Within PBEsol, Ni3Si8 [Pm-3m, No. 221] is found to have a volume of 14 Å³ per atom. Within r²SCAN+rVV10, ThSiH [Cmcm, No. 63] is found to have an energy of formation of -0.7 eV per atom. Within RPBE, CaLaRh2P2 [Imm2, No. 44] (compare: mixture) is found to have a volume in RPBE of 20.54 Å³ per atom and a formation energy in RPBE of -1.102 eV per atom. Within r²SCAN, LaFe3CoP12 [R-3, No. 148] is found to have an energy of formation of -0.6 eV per atom. Within rev-vdW-DF2, GaIBr2Cl2 [P2/c, No. 13] is found to have an energy of formation of -0.7 eV per atom. elpasolite Cs2AgSbCl6 (anion: Cl) was studied in r²SCAN+rVV10, where its energy of hydrolysis to HCl equals 0.58 eV per H₂O. Na7(HPO4)2(PO4) [Pc, No. 7] was studied in r²SCAN, for one domain at 0 K, where its size of the longitudinal piezoelectric coefficient d along c equals 15.5 pC/N. NiCoO2 [R-3m] was studied in harmonic phonons (r²SCAN+U, with PBE+U's Born charges), where its lowest optical phonon at Γ (negative if imaginary) by r2SCAN+U equals 198 cm⁻¹, its highest phonon at Γ without the LO shift by r2SCAN+U equals 541 cm⁻¹, its lowest phonon among the waves that double the cell (negative if imaginary) by r2SCAN+U equals 123 cm⁻¹, its most imaginary phonon (negative, or 0 if there is none) by r2SCAN+U equals 0 cm⁻¹, its top of the phonon spectrum by r2SCAN+U equals 568 cm⁻¹ and its mean phonon frequency by r2SCAN+U equals 311 cm⁻¹. NaAlMo2O8 [C2/c, No. 15] was studied in r²SCAN, of the electrons alone, at long wavelengths, where its refractive index equals 1.772 and its birefringence equals 0.031. K2HgSe2 [Pbam] was studied in r²SCAN+rVV10, where its energy of formation equals -1.0 eV per atom. NaLiMnSe2 [P3m1, No. 156] was studied in r²SCAN, where its density-of-states mass of the electrons equals 5.21 mₑ, its electron mass in the lightest direction equals 1.29 mₑ, its electron mass in the heaviest direction equals 41.02 mₑ, its electrons' distance to the next band at their edge equals 0.19 eV, its density-of-states mass of the holes equals 2.14 mₑ and its hole mass in the lightest direction equals 0.89 mₑ. MgO2 [P63/mmc, No. 194] was studied in HSE06, where its net moment equals 0.0 μB per atom. TeSe2 [C2/m, No. 12] was studied in optB86b-vdW, where its energy of formation equals 0.0 eV per atom. Within r²SCAN+rVV10, MgAlF5 [C2/c, No. 15] is found to have a calculated band gap of 7.9 eV. Within r²SCAN, CaSnN2 [R-3m, No. 166] is found to have a hole mass in the heaviest direction of 0.856 mₑ and a holes' distance to the next band at their edge of 0.47 eV. CsIn2SnGe3Te2 [Amm2, No. 38] was studied in PBEsol, where its volume equals 32 Å³ per atom.